{"compound": "aluminium antimonide (AlSb)", "system": "neutral Al-on-Sb antisite in a sheet, cell size N_atoms = 36", "method": "DFT-r2SCAN", "D(E) averaged from about 0.4 eV below to about 0.4 eV above EF [states/eV per atom]": 0.463}
{"compound": "Ru3Ga", "space_group": "P6_3/mmc, #194", "system": "neutral Ga-on-Ru antisite, cell size N_atoms = 24", "method": "LDA (VWN)", "D(E) averaged from about 0.4 eV below to about 0.4 eV above EF [states/eV per atom]": 1.259}
{"compound": "RhCoNiAl3", "space_group": "Immm, #71", "system": "neutral Co-on-Rh antisite, cell size N_atoms = 24", "method": "DFT-PBEsol", "D(E) averaged from about 0.4 eV below to about 0.4 eV above EF [states/eV per atom]": 0.537, "spin polarisation near the Fermi level [%]": 3.36, "M_tot per cell [Bohr magnetons]": 1.987, "max. atomic spin moment ms [Bohr magnetons]": 0.413}
{"compound": "Hf2CN", "space_group": "R-3m, #166", "system": "neutral vacant Hf site, cell size N_atoms = 28", "method": "revTPSS", "D(E) averaged from about 0.4 eV below to about 0.4 eV above EF [states/eV per atom]": 0.153}
{"compound": "HfZr", "space_group": "P-6m2", "system": "neutral Hf vacancy, 36-atom cell", "method": "DFT-PBEsol", "D(E) averaged from about 0.4 eV below to about 0.4 eV above EF [states/eV per atom]": 1.012}
{"compound": "Nb2SC MAX phase", "system": "neutral vacant C site, cell size N_atoms = 32", "method": "PW91", "D(E) averaged from about 0.4 eV below to about 0.4 eV above EF [states/eV per atom]": 0.422}
{"compound": "Sn3Ge5", "space_group": "Amm2", "method": "r2SCAN+rVV10", "D(E) averaged from about 0.4 eV below to about 0.4 eV above EF [states/eV per atom]": 0.094}
{"compound": "Ti5VO10", "space_group": "Amm2, #38", "system": "N atom occupying an O lattice site (site 1 of 6), with 10% nitrogen", "method": "DFT-PBE", "D(E) averaged from about 0.4 eV below to about 0.4 eV above EF [states/eV per atom]": 0.444, "spin polarisation near the Fermi level [%]": 21.46, "M_tot per cell [Bohr magnetons]": 2.339, "max. atomic spin moment ms [Bohr magnetons]": 1.931}
{"compound": "Fe3CoPdNi", "space_group": "Amm2, #38", "method": "DFT (LDA)", "D(E) averaged from about 0.4 eV below to about 0.4 eV above EF [states/eV per atom]": 0.989, "spin polarisation near the Fermi level [%]": -50.42, "max. atomic spin moment ms [Bohr magnetons]": 2.767}
{"compound": "La2Al2I", "space_group": "P6_3/mmc, #194", "system": "neutral La-on-Al antisite, cell size N_atoms = 30", "method": "DFT-r2SCAN", "D(E) averaged from about 0.4 eV below to about 0.4 eV above EF [states/eV per atom]": 0.449}
{"compound": "ordered Zr0.5Ti0.5N", "space_group": "R-3m, #166", "system": "neutral vacant N site (next to 6 Ti), cell size N_atoms = 32", "method": "revTPSS", "D(E) averaged from about 0.4 eV below to about 0.4 eV above EF [states/eV per atom]": 0.379}
{"compound": "Ru2RhNiAl4", "space_group": "R-3m", "method": "DFT-PBE", "D(E) averaged from about 0.4 eV below to about 0.4 eV above EF [states/eV per atom]": 0.221}